Calculated properties

| Compound | Symmetry | Case | Method | Remark | Result |
|---|---|---|---|---|---|
| clean β-Si₃N₄(101̄0) surface | - | reacted Hf(NMe2)4 (split into C6H17HfN3 (on N and Si), H (on N) and C2H6N (on Si)), coverage 0.76 per nm² | r2SCAN on r2SCAN+rVV10 geometries | other products may be lower | vacuum level (VL) shift due to the adsorbate, referenced to the adsorbate-free surface -1.89 eV |
| aluminium nitride (AlN) | - | S-for-N substitution adjacent to a Hf-for-Al substitution, charge 0, spin 1, about C3v symmetry, nucleus: Hf with 4 N at 2.10 to 2.45 Å and 1 S at 2.40 Å, part of the defect and with the most spin | DD-PBE0 on HSE06 geometries | - | net spin within the atom's Voronoi cell 0.901 electrons |
| β-gallium sesquioxide | No. 12 | Cd-for-Ga substitution, on the Ga site with 6 O neighbours at a mean 2.00 Å, net spin 1 μB at charge 0 and 0 μB at charge -1 | DD-r2SCAN | such barriers missed their lab check, and real ones can be far lower | classical thermal barrier for electron capture from the 1D configuration-coordinate model, starting charge state 0 1.27 eV; nonradiative electron capture barrier in the Marcus approximation, charge state 0 before capture 1.94 eV |
| baddeleyite-type hafnium(IV) oxide | - | O-site vacancy adjacent to a S-for-O substitution, charge +1, spin 1/2, on the O site with 3 Hf at a mean 2.08 Å and the O site with 3 Hf at a mean 2.08 Å, about C1 symmetry, nucleus: Hf with 7 O at 2.04 to 2.24 Å, 3.47 Å from the atom with the most spin | DFT-HSE06 | hardly checked against measurements for such a metal; the orbital term is left out, and may be large; the isotropic part lacks core polarization | A_iso(¹⁷⁷Hf) 12.8 MHz; ¹⁷⁷Hf anisotropic hyperfine parameter b (A∥ = a + 2b) 0.45 MHz |
| HCOOH adsorbed on the Ir(211) surface with 1.6 preadsorbed EtCp ligands per nm² | - | 1.82 nm² cell | optB88-vdW//rev-vdW-DF2 | the same calculation in rev-vdW-DF2 missed its lab check on clean surfaces; the clean surface's cell may differ in width | change in adsorption energy relative to the clean surface (positive = weaker binding) 0.00 eV |
| layered hexagonal (held flat) Zn0.67Mg0.33O with Ce on 2.08% of the cation sites and compensating vacancies on 2.08% of the cation sites | - | stress-free, one quasi-random Zn30Mg16CeO48 cell | r2SCAN+rVV10 | - | CN_eff(Zn) 4.6; average length of bonds to Zn 2.035 Å; CN_eff(Mg) 4.7; average length of bonds to Mg 2.028 Å; CN_eff(Ce) 3.9; average length of bonds to Ce 2.160 Å |
| monoclinic P21/c HfO₂ co-doped with Al (12.5%) and W (6.25%) on the cation sublattice | - | stress-free, one quasi-random Hf26Al4W2O64 cell | DFT-HSE06 | not checked against measurements | calculated Eg (counting any defect levels) 4.10 eV |
| an intermediate of the gas-phase oxidative addition Rh(Me-amd)(CO) + H2S → RhH(Me-amd)(SH)(CO) | - | singlet, with both the old and the new bonds; Me-amd: N,N'-dimethylacetamidinate | ωB97X-D3(BJ) | - | length of the S–H bond that is cleaved in the reaction 1.49 Å; Mayer bond index of the S-H bond that the reaction cleaves 0.67; distance between the Rh and S atoms that become bonded in the reaction 2.37 Å; Mayer bond order (MBO) of the Rh–S bond created during the reaction 0.60; distance between the Rh and H atoms that become bonded in the reaction 1.73 Å; Mayer bond order (MBO) of the Rh–H bond created during the reaction 0.37 |
| two-step thermal ALD recipe for Rh on Rh(100) (Rh(EtCp)(chd) → O₂) | - | doses: 10 Pa for 2 s then 100 Pa for 10 s, with 5 s purges, chd: 1,3-cyclohexadiene | a mean-field microkinetic model on optB88-vdW//rev-vdW-DF2 (worse than guessing on published processes) | this model missed its lab check; the model has no sink for the precursor's carbon, so any that stays limits growth; no sign that the precursor is stable; saturation is unsure, as dense layers rebuild the surface | upper bound of the ALD temperature window, 50–400 °C scan 400 °C |
| wurtzite-type AlN with indium substituted on 12.5% and yttrium on 12.5% of the cation sites | - | stress-free, one quasi-random Al36In6Y6N48 cell, lowest unconstrained path found for polarization reversal in 48 formula units | HSE06 on r2SCAN+rVV10 geometries | - | calculated Eg (at the transition state) 3.64 eV |
| the aqueous conversion of [Y(C2H5O7P2)(H2O)6] (square antiprismatic, singlet, ligand bound by 2 phosphoryl O, protonated at alcohol O and phosphoryl O) to [Y(C2H5O7P2)(H2O)4] (capped trigonal prismatic, singlet, ligand bound by 3 phosphoryl O, protonated at alcohol O and phosphoryl O) | - | balanced by liquid water; ligand, in any protonation state: 1-hydroxyethane-1,1-diphosphonate | ωB97M-V/SMD//B3LYP-D4 with no outer waters | not checked against measurements | standard Gibbs free energy change at 25 °C 6.0 kJ/mol |
| low-cristobalite SiO₂(101) surface with 4.9 Cl per 100 Å² | - | etch step (*O)3SiCl + HF(g) + H2O(g) → (*O)2SiClF + *OH + H2O(g) (HF breaking the Si-O back bond, with H2O as the proton's relay), 1.63 nm² cell | r2SCAN+rVV10 | not checked against measurements; a better way to the gas may need less; the product is barely a minimum | desorption energy of the gas-phase product 0.39 eV |
| theta-aluminum(III) oxide | No. 12 | interstitial Pt, in the lowest form on its migration path | DFT-HSE06 | not checked against measurements | defect relaxation volume for q = 0 19.3 Å³ |
| a-InGaZnO₄ (cooling rate 270 K/ps) | - | O atom (bonded to 2 In and 2 Zn; 2.72 Å from the defect) at an O vacancy with one H 4.0 Å away (charge +1; as H on metal; the missing O was bonded to 1 In and 2 Zn; the metals nearest to the vacant site are Zn at 1.8 Å, In at 2.2 Å, Zn at 2.3 Å, In at 2.8 Å and Ga at 3.1 Å) | DFT-r2SCAN | not checked against measurements; a learned potential made the glass; includes a lasting rearrangement of the glass; without the cell's charged background, about 0.2 eV higher per unit of positive charge; with the core hole its sign may differ | initial-state O 1s binding energy relative to the average for oxygen in the defect-free film 0.32 eV; initial-state chemical shift of the O 1s XPS binding energy from the same atom's defect-free value 0.58 eV |
| h-BN | P63/mmc | Be on B's site next to Be on B's site, at the measured lattice, charge 0, spin 1, about C1 symmetry, nucleus: N with 2 B at 1.46 to 1.47 Å and 1 Be at 1.65 Å, 2.71 Å from the atom with the most spin | DFT-HSE06 | - | local p-channel spin population (PAW-sphere projection) 0.403 electrons |
| GaAs(110) (clean surface) | - | F atom (bonded to Mo; one of 6 alike) of intact adsorbed MoF6, coverage 0.74 per nm² | HSE06 ΔSCF on r2SCAN+rVV10 geometries | not checked against measurements; less sure, as electrons probably drifted into a level that the hole pulls down | ΔBE(F 1s) vs. F bonded to Mo in MoF₆(g) -3.57 eV |